Relaxed structures from a DFT study of Al on Si's site at the 90° Shockley partial in Si (Fd-3m)

They can include metastable forms and reference structures, such as a clean host or a free molecule. Learned potentials proposed many of the starting structures, and made any amorphous part.

The defect in the dipole's cell (AlSi575), relaxed in r2SCAN:
576
Lattice="18.8433 -18.9121 -0.0004 21.0148 18.9121 -0.0003 0 0 15.3992" pbc="T T T"
Si 23.082 -12.991 0.045
Si 18.666 -12.204 0.042
Si 25.256 -12.157 0.036
Si 11.941 -9.837 0.034
Si 14.173 -9.036 0
Si 9.706 -5.787 0.049
Si 30.715 5.844 0.048
Si 26.258 9.057 0.001
Si 28.496 9.861 0.034
Si 15.169 12.171 0.037
Si 21.756 12.212 0.043
Si 17.345 13 0.047
Si 21.008 -16.151 0.106
Si 16.55 -15.353 0.096
Si 16.45 -12.99 0.05
Si 7.475 -6.654 0.054
Si 9.696 -3.372 0.07
Si 31.777 -2.869 0.129
Si 5.068 -2.747 0.113
Si 35.351 2.759 0.113
Si 8.648 2.897 0.129
Al 30.719 3.364 0.075
Si 4.343 3.568 0.104
Si 32.939 6.687 0.053
Si 23.972 12.998 0.052
Si 17.243 15.352 0.105
Si 23.871 15.359 0.098
Si 19.42 16.163 0.108
Si 37.941 -0.391 0.2
Si 2.481 0.403 0.2
Si 4.738 -0.392 0.265
Si 35.684 0.402 0.268
Si 31.349 -0.585 0.538
Si 9.089 0.619 0.534
Si 29.066 -0.604 1.412
Si 11.36 0.628 1.422
Si 15.743 -0.395 1.686
Si 22.413 -0.384 1.749
Si 18.005 0.395 1.747
Si 24.672 0.406 1.686
Si 26.371 -5.919 1.839
Si 26.436 -3.581 1.798
Si 13.148 -3.473 1.823
Si 19.899 -3.539 1.823
Si 28.65 -2.886 1.78
Si 15.448 -2.741 1.815
Si 22.133 -2.734 1.811
Si 18.285 2.745 1.81
Si 24.96 2.755 1.825
Si 11.776 2.91 1.781
Si 20.52 3.55 1.821
Si 27.253 3.474 1.81
Si 13.99 3.596 1.798
Si 14.054 5.935 1.839
Si 15.292 -9.838 1.929
Si 21.946 -9.842 1.916
Si 28.52 -9.796 1.862
Si 17.523 -9.055 1.917
Si 24.142 -9.036 1.905
Si 30.739 -6.785 1.857
Si 17.558 -6.69 1.874
Si 24.165 -6.691 1.862
Si 13.084 -5.852 1.879
Si 19.79 -5.9 1.864
Si 20.633 5.91 1.864
Si 27.346 5.859 1.874
Si 16.26 6.703 1.862
Si 22.866 6.699 1.873
Si 9.686 6.8 1.857
Si 16.283 9.048 1.906
Si 22.901 9.064 1.918
Si 11.905 9.811 1.862
Si 25.133 9.847 1.93
Si 18.48 9.853 1.917
Si 17.695 -16.14 2.029
Si 19.894 -15.35 2.022
Si 13.083 -13.02 1.978
Si 19.783 -12.992 1.973
Si 15.31 -12.212 1.969
Si 21.982 -12.198 1.964
Si 10.813 -9.022 1.959
Si 10.827 -6.619 1.962
Si 32.918 -5.977 1.966
Si 6.319 -5.884 1.985
Si 32.856 -3.645 2.04
Si 6.245 -3.512 2.024
Si 34.992 -2.765 2.043
Si 8.466 -2.648 2.031
Si 5.44 2.769 2.04
Si 34.192 3.515 2.043
Si 7.569 3.661 2.041
Si 7.507 5.993 1.967
Si 29.599 6.656 1.954
Si 29.602 9.049 1.972
Si 18.443 12.208 1.966
Si 25.108 12.219 1.971
Si 20.642 13.003 1.974
Si 20.533 15.36 2.025
Si 22.733 16.152 2.031
Si 1.409 -0.399 2.118
Si 39.016 0.41 2.119
Si 31.997 2.627 2.068
Si 34.627 -0.423 2.22
Si 5.806 0.422 2.213
Si 8.085 -0.312 2.394
Si 32.357 0.309 2.42
Si 12.373 -0.305 3.417
Si 28.055 0.322 3.411
Si 25.759 -0.39 3.584
Si 14.667 0.406 3.587
Si 29.648 -3.745 3.731
Si 16.55 -3.539 3.747
Si 23.205 -3.526 3.739
Si 18.811 -2.751 3.743
Si 25.427 -2.734 3.714
Si 12.024 -2.646 3.74
Si 19.081 -0.399 3.679
Si 21.335 0.408 3.679
Si 14.997 2.749 3.715
Si 28.406 2.665 3.726
Si 21.601 2.761 3.747
Si 17.219 3.539 3.739
Si 10.774 3.758 3.731
Si 18.638 -9.839 3.847
Si 25.225 -9.823 3.835
Si 14.166 -9.049 3.849
Si 20.853 -9.047 3.836
Si 27.422 -9.048 3.788
Si 14.197 -6.668 3.808
Si 20.885 -6.687 3.793
Si 27.425 -6.728 3.768
Si 29.644 -6.05 3.77
Si 16.45 -5.902 3.793
Si 23.099 -5.883 3.782
Si 23.857 3.548 3.75
Si 17.325 5.896 3.782
Si 23.973 5.912 3.794
Si 10.779 6.063 3.771
Si 12.999 6.741 3.768
Si 19.54 6.698 3.793
Si 26.23 6.674 3.802
Si 13.002 9.061 3.789
Si 19.573 9.058 3.838
Si 15.2 9.836 3.835
Si 21.789 9.85 3.848
Si 16.454 -12.986 3.899
Si 23.082 -12.991 3.895
Si 18.67 -12.2 3.891
Si 25.255 -12.157 3.886
Si 11.928 -9.85 3.882
Si 7.472 -6.646 3.909
Si 9.706 -5.785 3.899
Si 9.696 -3.37 3.92
Si 30.75 3.374 3.922
Si 30.717 5.794 3.887
Si 32.947 6.663 3.899
Si 26.257 9.057 3.851
Si 28.492 9.873 3.89
Si 15.169 12.17 3.886
Si 21.756 12.212 3.894
Si 17.345 13 3.898
Si 23.972 12.998 3.902
Si 23.871 15.359 3.948
Si 21.008 -16.151 3.956
Si 16.572 -15.346 3.954
Si 31.778 -2.895 3.985
Si 5.068 -2.747 3.963
Si 2.481 0.403 4.05
Si 35.38 2.765 3.966
Si 8.649 2.897 3.978
Si 4.343 3.568 3.954
Si 17.243 15.352 3.958
Si 19.421 16.162 3.959
Si 4.738 -0.392 4.115
Si 37.948 -0.392 4.052
Si 35.694 0.405 4.117
Si 31.339 -0.621 4.394
Si 9.089 0.619 4.384
Si 29.063 -0.615 5.268
Si 11.359 0.628 5.272
Si 15.742 -0.396 5.536
Si 24.681 0.408 5.533
Si 26.433 -3.583 5.648
Si 28.647 -2.896 5.63
Si 22.418 -0.383 5.596
Si 18.004 0.394 5.598
Si 11.775 2.91 5.631
Si 13.989 3.596 5.647
Si 28.521 -9.796 5.711
Si 30.739 -6.785 5.707
Si 17.558 -6.69 5.723
Si 24.165 -6.691 5.712
Si 13.083 -5.855 5.728
Si 19.791 -5.899 5.713
Si 26.37 -5.921 5.688
Si 13.148 -3.474 5.672
Si 19.901 -3.539 5.672
Si 15.447 -2.742 5.665
Si 22.137 -2.733 5.66
Si 18.282 2.745 5.662
Si 24.976 2.754 5.662
Si 20.516 3.55 5.674
Si 27.28 3.483 5.662
Si 14.053 5.935 5.689
Si 20.632 5.91 5.715
Si 27.341 5.864 5.725
Si 16.259 6.704 5.711
Si 22.866 6.7 5.723
Si 9.687 6.8 5.707
Si 11.905 9.811 5.712
Si 13.088 -13.017 5.831
Si 19.785 -12.991 5.823
Si 15.315 -12.21 5.819
Si 21.984 -12.197 5.814
Si 15.292 -9.838 5.779
Si 21.947 -9.842 5.766
Si 17.523 -9.055 5.767
Si 10.814 -9.026 5.809
Si 24.143 -9.036 5.755
Si 10.826 -6.621 5.811
Si 32.92 -5.984 5.819
Si 6.318 -5.88 5.838
Si 7.507 5.993 5.817
Si 29.601 6.628 5.804
Si 16.282 9.048 5.755
Si 29.609 9.034 5.809
Si 22.9 9.065 5.769
Si 25.132 9.847 5.78
Si 18.479 9.853 5.768
Si 18.443 12.208 5.817
Si 25.108 12.219 5.821
Si 20.641 13.003 5.825
Si 17.705 -16.14 5.884
Si 19.901 -15.348 5.876
Si 32.859 -3.654 5.895
Si 6.244 -3.51 5.876
Si 34.987 -2.756 5.891
Si 8.466 -2.648 5.881
Si 31.953 2.663 5.887
Si 5.441 2.769 5.889
Si 34.181 3.521 5.871
Si 7.57 3.662 5.89
Si 20.533 15.36 5.876
Si 22.733 16.152 5.881
Si 1.412 -0.399 5.97
Si 39.02 0.41 5.97
Si 34.62 -0.407 6.064
Si 5.806 0.422 6.063
Si 8.086 -0.311 6.244
Si 32.338 0.325 6.249
Si 12.372 -0.306 7.266
Si 28.054 0.317 7.266
Si 25.757 -0.391 7.435
Si 14.665 0.405 7.436
Si 19.083 -0.398 7.528
Si 21.339 0.409 7.527
Si 27.423 -9.046 7.638
Si 20.885 -6.687 7.643
Si 27.426 -6.726 7.618
Si 29.646 -6.048 7.62
Si 16.45 -5.902 7.643
Si 23.099 -5.884 7.632
Si 29.65 -3.743 7.582
Si 16.551 -3.539 7.596
Si 23.204 -3.526 7.589
Si 18.812 -2.75 7.592
Si 25.426 -2.735 7.565
Si 12.024 -2.647 7.589
Si 14.993 2.749 7.565
Si 28.4 2.66 7.586
Si 21.61 2.761 7.592
Si 17.214 3.539 7.588
Si 23.873 3.548 7.594
Si 10.773 3.758 7.582
Si 17.324 5.897 7.632
Si 23.974 5.912 7.643
Si 10.779 6.063 7.621
Si 12.999 6.74 7.618
Si 19.539 6.699 7.643
Si 13.002 9.06 7.639
Si 23.083 -12.99 7.745
Si 18.67 -12.201 7.741
Si 25.256 -12.156 7.735
Si 11.928 -9.85 7.734
Si 18.637 -9.84 7.697
Si 25.226 -9.822 7.685
Si 14.167 -9.049 7.7
Si 20.852 -9.047 7.686
Si 14.196 -6.668 7.658
Si 9.706 -5.788 7.748
Si 30.716 5.798 7.747
Si 26.23 6.675 7.657
Si 19.573 9.058 7.687
Si 26.257 9.057 7.7
Si 15.201 9.833 7.686
Si 21.787 9.851 7.698
Si 28.497 9.858 7.734
Si 15.171 12.167 7.739
Si 21.755 12.213 7.743
Si 17.344 13.003 7.747
Si 21.016 -16.15 7.806
Si 16.558 -15.349 7.796
Si 16.454 -12.988 7.75
Si 7.475 -6.655 7.754
Si 9.695 -3.372 7.769
Si 31.777 -2.884 7.83
Si 5.067 -2.744 7.812
Si 35.358 2.761 7.811
Si 8.648 2.897 7.829
Si 30.732 3.382 7.768
Si 4.349 3.569 7.804
Si 32.948 6.663 7.753
Si 23.971 12.998 7.751
Si 17.239 15.358 7.807
Si 23.871 15.359 7.798
Si 19.419 16.163 7.808
Si 37.944 -0.391 7.9
Si 2.484 0.404 7.9
Si 4.739 -0.39 7.965
Si 35.686 0.405 7.967
Si 31.339 -0.605 8.24
Si 9.089 0.619 8.234
Si 29.065 -0.613 9.124
Si 11.359 0.628 9.122
Si 15.742 -0.396 9.385
Si 22.417 -0.383 9.446
Si 18.003 0.394 9.445
Si 24.68 0.407 9.385
Si 26.371 -5.921 9.538
Si 26.433 -3.582 9.499
Si 13.148 -3.474 9.522
Si 19.901 -3.539 9.521
Si 28.649 -2.896 9.482
Si 15.447 -2.742 9.514
Si 22.136 -2.733 9.51
Si 18.281 2.745 9.507
Si 24.975 2.754 9.515
Si 11.775 2.91 9.481
Si 20.515 3.55 9.516
Si 27.279 3.481 9.524
Si 13.989 3.596 9.498
Si 14.053 5.935 9.539
Si 15.292 -9.838 9.63
Si 21.947 -9.842 9.616
Si 28.521 -9.796 9.561
Si 17.523 -9.055 9.617
Si 24.143 -9.035 9.604
Si 30.739 -6.786 9.557
Si 17.558 -6.69 9.573
Si 24.165 -6.69 9.562
Si 13.083 -5.855 9.578
Si 19.791 -5.899 9.563
Si 20.632 5.91 9.563
Si 27.341 5.863 9.58
Si 16.259 6.703 9.562
Si 22.866 6.701 9.572
Si 9.687 6.8 9.557
Si 16.283 9.047 9.607
Si 22.9 9.065 9.617
Si 11.905 9.81 9.562
Si 25.132 9.847 9.63
Si 18.479 9.853 9.617
Si 17.706 -16.14 9.723
Si 19.902 -15.348 9.719
Si 13.088 -13.017 9.686
Si 19.785 -12.991 9.672
Si 15.316 -12.21 9.67
Si 21.984 -12.197 9.663
Si 10.814 -9.026 9.661
Si 10.826 -6.621 9.661
Si 32.919 -5.98 9.667
Si 6.318 -5.881 9.682
Si 32.855 -3.648 9.743
Si 6.244 -3.51 9.722
Si 34.985 -2.754 9.742
Si 8.466 -2.648 9.73
Si 31.954 2.663 9.721
Si 5.441 2.769 9.741
Si 34.182 3.522 9.724
Si 7.57 3.662 9.742
Si 7.508 5.993 9.667
Si 29.6 6.629 9.666
Si 29.609 9.035 9.661
Si 18.442 12.209 9.665
Si 25.108 12.219 9.67
Si 20.641 13.003 9.674
Si 20.534 15.36 9.724
Si 22.733 16.152 9.73
Si 1.411 -0.399 9.817
Si 39.019 0.411 9.818
Si 34.618 -0.406 9.917
Si 5.806 0.422 9.914
Si 8.086 -0.311 10.094
Si 32.336 0.327 10.102
Si 12.373 -0.305 11.116
Si 28.052 0.319 11.12
Si 25.756 -0.392 11.287
Si 14.667 0.406 11.286
Si 29.648 -3.747 11.433
Si 16.55 -3.539 11.445
Si 23.204 -3.526 11.439
Si 18.811 -2.751 11.442
Si 25.426 -2.736 11.415
Si 12.024 -2.646 11.439
Si 19.08 -0.399 11.376
Si 21.334 0.408 11.375
Si 14.997 2.749 11.414
Si 28.403 2.661 11.446
Si 21.599 2.761 11.437
Si 17.219 3.538 11.438
Si 23.855 3.549 11.437
Si 10.774 3.759 11.432
Si 18.638 -9.839 11.547
Si 25.225 -9.823 11.534
Si 20.853 -9.047 11.535
Si 27.422 -9.048 11.488
Si 14.196 -6.668 11.508
Si 20.885 -6.687 11.493
Si 27.425 -6.728 11.468
Si 29.645 -6.051 11.47
Si 16.45 -5.902 11.493
Si 23.099 -5.884 11.481
Si 17.325 5.896 11.482
Si 23.973 5.912 11.492
Si 10.779 6.064 11.471
Si 12.999 6.741 11.469
Si 19.54 6.698 11.492
Si 26.23 6.675 11.511
Si 13.002 9.061 11.49
Si 19.573 9.058 11.537
Si 26.257 9.058 11.55
Si 15.2 9.836 11.535
Si 21.789 9.85 11.548
Si 16.573 -15.347 11.637
Si 16.455 -12.986 11.601
Si 23.082 -12.991 11.595
Si 18.67 -12.2 11.591
Si 25.255 -12.157 11.585
Si 11.928 -9.85 11.585
Si 14.166 -9.049 11.551
Si 7.473 -6.647 11.599
Si 9.706 -5.785 11.598
Si 9.696 -3.371 11.618
Si 30.745 3.375 11.611
Si 30.716 5.795 11.606
Si 32.947 6.662 11.606
Si 28.492 9.871 11.579
Si 15.169 12.171 11.588
Si 21.756 12.212 11.593
Si 17.344 13.001 11.595
Si 23.972 12.998 11.601
Si 23.871 15.359 11.647
Si 21.008 -16.151 11.656
Si 31.773 -2.885 11.678
Si 5.068 -2.747 11.662
Si 37.946 -0.391 11.748
Si 2.481 0.403 11.749
Si 35.381 2.766 11.656
Si 8.648 2.897 11.679
Si 4.342 3.568 11.654
Si 17.242 15.354 11.654
Si 19.42 16.162 11.657
Si 4.738 -0.392 11.815
Si 35.692 0.407 11.817
Si 31.335 -0.608 12.092
Si 9.09 0.619 12.084
Si 29.057 -0.614 12.981
Si 11.36 0.628 12.972
Si 15.743 -0.395 13.235
Si 24.671 0.406 13.234
Si 26.431 -3.584 13.349
Si 28.646 -2.896 13.331
Si 22.412 -0.384 13.294
Si 18.005 0.395 13.296
Si 11.776 2.91 13.331
Si 13.99 3.596 13.347
Si 28.52 -9.796 13.411
Si 30.739 -6.784 13.408
Si 17.558 -6.69 13.423
Si 24.164 -6.692 13.412
Si 13.084 -5.852 13.428
Si 19.79 -5.9 13.412
Si 26.37 -5.922 13.388
Si 13.148 -3.473 13.371
Si 19.899 -3.539 13.371
Si 15.448 -2.741 13.364
Si 22.134 -2.734 13.359
Si 18.285 2.745 13.36
Si 24.956 2.756 13.35
Si 20.52 3.55 13.37
Si 27.247 3.475 13.37
Si 14.054 5.935 13.389
Si 20.633 5.91 13.413
Si 27.345 5.86 13.429
Si 16.26 6.703 13.411
Si 22.866 6.7 13.423
Si 9.686 6.8 13.407
Si 11.905 9.812 13.412
Si 13.085 -13.019 13.54
Si 19.783 -12.993 13.523
Si 15.311 -12.21 13.519
Si 21.982 -12.198 13.513
Si 15.293 -9.838 13.48
Si 21.945 -9.843 13.466
Si 17.523 -9.054 13.466
Si 10.813 -9.023 13.511
Si 24.142 -9.036 13.454
Si 10.827 -6.62 13.51
Si 32.918 -5.976 13.517
Si 6.319 -5.884 13.534
Si 31.997 2.65 13.536
Si 7.507 5.993 13.517
Si 29.599 6.653 13.516
Si 16.283 9.048 13.455
Si 29.603 9.047 13.498
Si 22.901 9.064 13.467
Si 25.133 9.847 13.48
Si 18.48 9.853 13.466
Si 18.443 12.208 13.514
Si 25.108 12.219 13.52
Si 20.642 13.003 13.524
Si 17.695 -16.141 13.579
Si 19.894 -15.35 13.573
Si 32.855 -3.643 13.593
Si 6.245 -3.512 13.574
Si 34.991 -2.761 13.589
Si 8.466 -2.648 13.58
Si 5.439 2.769 13.59
Si 34.193 3.516 13.553
Si 7.569 3.661 13.591
Si 20.533 15.36 13.574
Si 22.733 16.152 13.58
Si 1.409 -0.399 13.668
Si 39.016 0.41 13.668
Si 34.624 -0.417 13.761
Si 5.806 0.422 13.763
Si 8.086 -0.311 13.943
Si 32.357 0.331 13.934
Si 12.373 -0.305 14.966
Si 28.007 0.306 14.968
Si 25.734 -0.414 15.135
Si 14.667 0.405 15.136
Si 19.084 -0.397 15.228
Si 21.338 0.41 15.227
Si 27.423 -9.045 15.338
Si 20.88 -6.692 15.343
Si 27.427 -6.725 15.318
Si 29.646 -6.045 15.32
Si 16.454 -5.896 15.343
Si 23.093 -5.891 15.331
Si 29.653 -3.74 15.283
Si 16.554 -3.535 15.296
Si 23.194 -3.536 15.289
Si 18.813 -2.748 15.292
Si 25.411 -2.75 15.265
Si 12.024 -2.646 15.289
Si 28.339 2.629 15.275
Si 14.997 2.749 15.264
Si 21.609 2.762 15.292
Si 17.219 3.539 15.288
Si 23.869 3.547 15.294
Si 10.774 3.758 15.281
Si 17.325 5.896 15.332
Si 23.975 5.911 15.343
Si 10.779 6.063 15.32
Si 12.999 6.74 15.318
Si 19.54 6.698 15.342
Si 13.002 9.061 15.339
Si 18.634 -9.843 15.397
Si 25.226 -9.822 15.384
Si 20.849 -9.051 15.385
Si 14.202 -6.659 15.357
Si 26.23 6.675 15.356
Si 19.574 9.058 15.387
Si 15.2 9.836 15.385
Si 21.789 9.85 15.397
